With ωB97M-V//ωB97X-D3(BJ), we obtain for the gas-phase bond fission of CHFBrI yielding CFBrI + H (remark: not checked against measurements) a bond dissociation energy at 0 K of 4.06 eV.

With DFT-r2SCAN, we obtain for a Ga atom (bonded to 4 O; 2.54 Å from the defect) at interstitial H (charge -1; as H on metal; nearest metals Ga at 1.7 Å, In at 2.3 Å, Ga at 2.5 Å, Ga at 2.6 Å and Zn at 3.1 Å) in a-InGaZnO₄ cooled at a rate of 270 × 10¹² K/s (remark: not checked against measurements; a learned potential made the glass; usually not the lowest form at this charge; without the cell's charged background, about 0.2 eV higher per unit of positive charge; with the core hole its sign may differ) an initial-state Ga 1s binding-energy shift (relative to its element's mean in the defect-free film) of -0.01 eV and an initial-state Ga 1s binding-energy shift (relative to the same atom without the defect) of -0.18 eV.